Computed values

Compound & Symmetry & Case & Theory & Remark & Result \\
\hline
ordered Ga0.75In0.25Bi & Cm, #8 & - & MACE-MPA-0 (machine-learned potential) & without LO-TO splitting & ω_max(Γ) 165 cm⁻¹ \\
FeLa2MnO6 & Fm-3m, #225 & - & PET-OMat-S (machine-learned potential) & - & wavenumber of the lowest-lying optical phonon at the Brillouin zone centre (negative if imaginary) -208.9 cm⁻¹ \\
BiLi2NbO6 & R3, #146 & R3 configuration, 50% heteroatomic pairs & MACE-MPA-0+D3(BJ) (machine-learned potential) & - & atomic volume 12 Å^3/atom \\
As2W & P6_3/mmc, #194 & - & MACE-MPA-0 (machine-learned potential) & - & wavenumber of the lowest-lying optical phonon at the Brillouin zone centre (negative if imaginary) 23.17 cm⁻¹ \\
GeHf2O8Si & I-4, #82 & (001) plane strained biaxially by +0.8% & DFT (PBEsol) & - & ε_⊥ (normal to the (001) plane) -0.657 % \\
AlW & P4/mmm, #123 & - & DFT (PBEsol) & - & average DOS within approximately ±0.2 eV of the Fermi level 0.535 states/eV per atom; mean Fermi speed 7.829 10⁵ m/s \\
RbCaInP2 & P-4m2 & - & DFT (PBEsol) & - & enthalpy of formation -0.5 eV per atom \\
Li2GaAlO4 & C2/m & +2% biaxial strain in the (001) plane, other dimensions held & DFT (PBE) & - & elastic strain energy 5.901 meV atom⁻¹; mean biaxial stress (tension positive) 5.578 GPa \\